Calculated properties

## monoclinic ZrO2 (space group P21/c), S on O's site, charge -1, spin 1/2, on the O site with 3 Zr at a mean 2.09 Å, about C1 symmetry, nucleus: Zr with 7 O at 2.03 to 2.32 Å, 4.0 Å from the atom with the most spin
DD-PBE0 on HSE06 geometries results
remark: not checked against measurements; the sign means little, as η is near 1
C_Q(⁹¹Zr): -27.6 MHz